Calculated properties

bond scission of adsorbed BH2Cl that gives BHCl* and H* on molybdenum (110); rev-vdW-DF2; length of the breaking B-H bond in the transition state 1.73 angstrom; abs(ν_imag) at the TS, rigid slab 532 cm⁻¹; net Bader charge of the adsorbate at the transition state -0.88 e; ΔZPE‡ (forward) -0.11 eV